With HSE, we obtain for Rb2W4O13 [Pbcm] a calculated VBM–CBM gap of 3.50 eV.
With HSE, we obtain for TaCu2LiO4 [C2/c] a calculated minimum direct band gap of 3.51 eV.